crystal & case & functional & remark & result \\
\hline
glassy LaAlO3 & bismuth-for-lanthanum substitution, mean across sites & DFT-HSE06 & this method failed its lab check; a learned potential made the glass & effective correlation energy U for charge state 0 3.28 eV \\
glassy GeO2 & carbon-for-oxygen substitution, mean across sites & DFT-HSE06 & this method failed its lab check; a learned potential made the glass; only 1 of 6 sites gave a value & effective correlation energy U for charge state +1 2.12 eV; effective correlation energy U for charge state -1 1.47 eV \\